DFT results

## O3-type NaCrS2, (11-20) face, film thickness 3.5 Å
HSEsol results
largest on-site spin moment: 2.837 Bohr magnetons

## InBPAs (P3m1), Sn substituting for As, 1 in 9
PBEsol results
DOS within ~0.4 eV of EF: 0.110 states/eV per atom

## trigonal Pb2STe (P3m1, No. 156), (11-20) face, film thickness 8.6 Å
HSE06@PBE results
IP: 4.7 eV

## TiCuAl (P3m1), neutral Ti vacancy, 27-atom cell
PBE results
remark: doubtful: the moment doesn't fit the electron count, so bands are partly filled on this k-mesh
calculated gap between the highest occupied and lowest unoccupied levels: 0.000 eV

## hexagonal TiS (P63/mmc, No. 194), (10-10) face, film thickness 8.5 Å
PBE results
DOS within ~0.2 eV of EF: 1.213 states/eV per atom

## rhombohedral SbTiO3 (R3m, No. 160), (11-20) face, film thickness 5.6 Å
PBEsol results
EA: 3.6 eV

## rhombohedral Li5NCl2 (R-3m, No. 166), O substituting for N, 1 out of 4
SCAN results
remark: doubtful: it includes the strain energy of another functional's geometry
substitution energy: -1.9 eV

## cubic WO3 (Pm-3m, No. 221), neutral W vacancy, 32-atom host supercell
PBEsol results
remark: doubtful
largest on-site spin moment: 0.728 Bohr magnetons

## monoclinic LiYO2, (010) face, film thickness 6.1 Å
PBE results
IP: 4.6 eV

## orthorhombic KLaSi2O6 (Pmn21, No. 31)
PBE+D3(BJ) results
electron effective mass m*: 0.56 m0

## rhombohedral Ti2CO (R-3m, No. 166)
LDA results
elastic constant C33: 447.6 GPa
elastic constant C44: 172.1 GPa

## 1T-SnSSe, atomically thin sheet, 4-layer stack
LDA results
calculated minimum vertical band gap: 0.640 eV

## tetragonal Gd2O2Se (I4/mmm, No. 139), (101) face, film thickness 10.9 Å
MACE-MPA-0 (machine-learned potential) results
specific surface energy: 0.9 J/m^2

## Sc3InN4 (P4/mmm), (110) surface, 11.4 Å film
PBE results
nearest-neighbor distance averaged over all atoms: 2.219 Å
distance between the top and bottom atomic planes of the slab: 9.289 Å
minimum atomic pair distance r_min: 2.163 Å

## tetragonal BaNi2As2 (I4/mmm), (101) surface, 7.7 Å film
PBEsol results
nearest-neighbor distance averaged over all atoms: 2.488 Å
distance between the top and bottom atomic planes of the slab: 6.572 Å
minimum atomic pair distance r_min: 2.274 Å

## orthorhombic SnSiO4 (C2221, No. 20)
PBEsol results
bulk modulus B0: 11 GPa